We ran HSE06 on the (110) tetragonal Pt₃Co₂ surface [I4/mmm] (7.6 Å thin film) and found that its DOS within ~0.2 eV of EF is 0.310 states/eV per atom, its DOS spin polarization near EF is -17.81 % and its highest spin magnetic moment among all atomic sites is 2.561 Bohr magnetons.
When the (110) tetragonal CuMn₄Ti₅ surface [P4/mmm] (6.3 Å thin film) is calculated with PBEsol (remark: doubtful), the DOS within ~0.2 eV of EF is 1.161 states/eV per atom, the DOS spin polarization near EF is -33.38 % and the highest spin magnetic moment among all atomic sites is 2.194 Bohr magnetons.
When a (010) film of Sc3RhGaAl2Sn2 (about 12 Å thick ({10-10} on the underlying hexagonal axes), with Hf for the outermost Sc) is calculated with PBEsol, the DOS within ~0.2 eV of EF is 0.327 states/eV per atom.
We ran r2SCAN+D3(BJ) on a 2D form of monoclinic MoNb₂Te₆ [C2/m] (1-layer) and found that its DOS within ~0.2 eV of EF is 0.307 states/eV per atom.
When the (100) surface of MgAg3ZnGa [P21/m] (7.4 Å film) is calculated with r2SCAN (remark: doubtful), the DOS within ~0.2 eV of EF is 0.380 states/eV per atom.
When monoclinic Ti₂ZrSe₆ [C2/m] is calculated with LDA, the DOS within ~0.2 eV of EF is 0.244 states/eV per atom.
We ran HSEsol on the (110) orthorhombic V₃AsN surface [Cmcm] (8.8 Å thin film) and found that its DOS within ~0.2 eV of EF is 0.420 states/eV per atom.
We ran r2SCAN on the (001) orthorhombic MoMg₃N₃ surface [Cmcm] (11.1 Å thin film) and found that its DOS within ~0.2 eV of EF is 0.198 states/eV per atom.
We ran BEEF-vdW on φ-In₂Ag and found that its DOS within ~0.2 eV of EF is 0.408 states/eV per atom.
We ran HSE06 on the (10-11) surface of V2WMo2 [R-3m] (3.6 Å film) and found that its DOS within ~0.2 eV of EF is 0.842 states/eV per atom.
We ran PBEsol on the (10-10) hexagonal Ga₃NiRh₂Zr₃ surface [P-62m] (6.2 Å thin film) and found that its DOS within ~0.2 eV of EF is 0.972 states/eV per atom.
We ran HSE06 on a film, in (100) orientation, of PdMnYSi₂ (approximately 8 Å thick) and found that its DOS within ~0.2 eV of EF is 0.337 states/eV per atom, its DOS spin polarization near EF is 46.96 % and its highest spin magnetic moment among all atomic sites is 3.980 Bohr magnetons.
We ran LDA on a 2D form of monoclinic SnZrSe₄ [C2/m] (2L) and found that its DOS within ~0.2 eV of EF is 0.281 states/eV per atom.
We ran optPBE-vdW on the (010) surface of RuRh2Pt6 [C2/m] (3.9 Å film) and found that its DOS within ~0.2 eV of EF is 1.728 states/eV per atom.
We ran PBEsol on the (100) tetragonal Zn₃Pt surface [I4/mmm] (9.3 Å thin film) and found that its DOS within ~0.2 eV of EF is 0.276 states/eV per atom.
When the (100) tetragonal CuSr₂O₂ClBr surface [I4mm] (5.9 Å thin film) is calculated with r2SCAN, the DOS within ~0.2 eV of EF is 0.326 states/eV per atom.